Simulation summary

Rb3Be2F8 (space group R-3m) / r²SCAN / fluorine 2p density of states at the Fermi energy per eV per fluorine atom: 1.62
BaPd3Rh4O12 (space group Im-3) / r²SCAN / bare Drude plasma energy: 1.45 eV / ħω of the lowest plasmon: 20.88 eV / solar absorptance αs (opaque): 65 % / luminous transmittance of a 10 nm thick film: 45 % / average imaginary part of the interband relative permittivity (800–2500 nm): 7.8
Sc6CoRh5 (space group Cmmm) / r²SCAN / product of resistivity and electron mean free path along the least favourable axis: 25.4 ×10⁻¹⁶ Ω m² / current spin polarisation P: 13 %
Ti3VIr2 (space group P-3m1) / r²SCAN / average partial charge on titanium by Bader partitioning: 1.37 e / average partial charge on vanadium by Bader partitioning: 0.31 e / average partial charge on iridium by Bader partitioning: -2.21 e